First-principles data

1. ScB2C (space group Pmma): DFT (PBEsol) density of states within about 0.4 eV of the Fermi level 0.258 states/eV per atom
2. TiCu6GeSe8 (space group I-4m2), P substituting for Se (next to 3 Cu and 1 Ti), 1 in 16: DFT (PBEsol) density of states within about 0.4 eV of the Fermi level 0.545 states/eV per atom